solid Hf(C16H34N2O2)(OiPr)2 (C16H34N2O2 has SMILES CN(CCN(C)CC([O-])C(C)(C)C)CC([O-])C(C)(C)C), molecular crystal, space group P-1, 2 formula units per primitive cell, hypothetical packing copied from the Ti analogue
functional: r2SCAN-D4//rev-vdW-DF2
remark: the same calculation in rev-vdW-DF2 missed its lab check on differences between like compounds
vibrationless sublimation energy Δ$_{sub}$E at 0 K: 121.3 kJ mol⁻¹
enthalpy of sublimation at 298 K, estimated as the static sublimation energy minus 2RT: 116.3 kJ mol⁻¹
D4 dispersion contribution to the static sublimation energy: 87.0 kJ mol⁻¹

solid Ru(C9H11O)(C5H5) (C9H11O has SMILES CCCC([O-])=C1C=CC=C1), molecular crystal, space group P212121, 4 formula units per primitive cell, hypothetical packing copied from the Fe analogue
functional: rev-vdW-DF2
remark: this method missed its lab check on differences between like compounds; this functional's sublimation energies depend on the pseudopotentials
vibrationless sublimation energy Δ$_{sub}$E at 0 K: 116.3 kJ mol⁻¹
enthalpy of sublimation at 298 K, estimated as the static sublimation energy minus 2RT: 111.3 kJ mol⁻¹
intermolecular cohesive energy (molecules fixed in their crystal conformation): 122.9 kJ mol⁻¹
energy change upon gas-phase geometry optimization of a molecule extracted from the crystal: -6.6 kJ mol⁻¹

solid Zr(C7H7)(C5H5) (C7H7 has SMILES C1=CC=C[CH-]C=C1), Pnma molecular crystal, 4 f.u. per primitive cell
functional: rev-vdW-DF2
remark: this method missed its lab check on differences between like compounds; this functional's sublimation energies depend on the pseudopotentials
vibrationless sublimation energy Δ$_{sub}$E at 0 K: 107.0 kJ mol⁻¹
molar sublimation enthalpy Δ_subH_m(298 K): 101.0 kJ mol⁻¹
intermolecular cohesive energy (molecules fixed in their crystal conformation): 108.5 kJ mol⁻¹
energy change upon gas-phase geometry optimization of a molecule extracted from the crystal: -1.5 kJ mol⁻¹

solid Sr(C9H23N3)(C2H12B2N)2 (C9H23N3 has SMILES CN(C)CCN(C)CCN(C)C, C2H12B2N has SMILES [BH3-][N+]([BH3-])(C)C), molecular solid, space group: P21/c, formula units per primitive cell: 4, packing: hypothetical, from the Ba analog
functional: PBE0-D4//rev-vdW-DF2
remark: the same calculation in rev-vdW-DF2 missed its lab check on differences between like compounds
vibrationless sublimation energy Δ$_{sub}$E at 0 K: 124.5 kJ mol⁻¹
enthalpy of sublimation at 298 K, estimated as the static sublimation energy minus 2RT: 119.5 kJ mol⁻¹
D4 dispersion contribution to the static sublimation energy: 118.1 kJ mol⁻¹

solid Cu(C10H19N2)2 (C10H19N2 has SMILES C[N-]C(C)=CC(C)=NCC(C)C), molecular crystal, SG C2/c, 2 f.u./primitive cell
functional: r2SCAN+rVV10//rev-vdW-DF2
remark: the same calculation in rev-vdW-DF2 missed its lab check on differences between like compounds
vibrationless sublimation energy Δ$_{sub}$E at 0 K: 143.1 kJ mol⁻¹
enthalpy of sublimation at 298 K, estimated as the static sublimation energy minus 2RT: 138.1 kJ mol⁻¹

SnCl$_2$(s) → SnCl$_2$(g), chain structure, space group Pnma, 4 formula units per primitive cell
functional: r2SCAN+rVV10//rev-vdW-DF2
remark: the same calculation in rev-vdW-DF2 missed its lab check on differences between like compounds
vibrationless sublimation energy Δ$_{sub}$E at 0 K: 137.4 kJ mol⁻¹
molar sublimation enthalpy Δ_subH_m(298 K): 132.8 kJ mol⁻¹

solid Sn(tBu)2(OAc)2, molecular crystal, SG P21/c, 4 f.u./primitive cell
functional: r2SCAN+rVV10//rev-vdW-DF2
remark: the same calculation in rev-vdW-DF2 missed its lab check on differences between like compounds
vibrationless sublimation energy Δ$_{sub}$E at 0 K: 116.5 kJ mol⁻¹
enthalpy of sublimation at 298 K, estimated as the static sublimation energy minus 2RT: 111.6 kJ mol⁻¹

sublimation 1/2 Zn2(S2CNEt2)4(s) → ZnC10H20N2S4(g), molecular crystal, SG P21/c, 2 f.u./primitive cell
functional: r2SCAN-D4//rev-vdW-DF2
remark: the same calculation in rev-vdW-DF2 missed its lab check on differences between like compounds
vibrationless sublimation energy Δ$_{sub}$E at 0 K: 145.7 kJ mol⁻¹
molar sublimation enthalpy Δ_subH_m(298 K): 142.0 kJ mol⁻¹